NiTi(PO4)2 in C2/m, no. 12, element: Li
functional: derived from the filling of voids (a learned potential's choice of filling)
capacity on filling it with Li: 88 mAh/g

TiV2MoO10 in P21
functional: r2SCAN+U
capacity on filling it with Li: 65 mAh/g

BeV2O6 in C2/c, no. 15
functional: r2SCAN+U
capacity on filling it with Li: 125 mAh/g

NiTc2O8 in P213, no. 198
functional: r2SCAN+U
capacity on filling it with Li: 17 mAh/g

K2VO(P2O7) in P212121, no. 19
functional: derived from the filling of voids (a learned potential's choice of filling)
capacity on filling it with Li: 82 mAh/g

GeV2MoO10 in P21, no. 4
functional: r2SCAN+U
capacity on filling it with Li: 61 mAh/g